First-principles data

Compound; Space group; Case; Method; Remark; Result
InF3; Pm-3m; -1% biaxial strain in the (110) plane; PBE; -; average electron effective mass 0.40 m_e
NiO₆OsSr₂; P4/mmm; -; PET-OMat-S (machine-learned potential); without LO-TO splitting; ω_max(Γ) 722 cm-1